Simulation summary

r²SCAN predicts that CeYP₂ (#166) has a Drude plasma frequency of 1.88 eV, a square root of the mean-square Fermi velocity of 1.83 ×10⁵ m/s, a ρ0λ product of 50.1 ×10⁻¹⁶ Ω m², a min. plasma freq. of 1.86 eV, a Drude plasma energy (maximum over directions) of 1.88 eV and a product of resistivity and electron mean free path along the most favourable axis of 46.5 ×10⁻¹⁶ Ω m².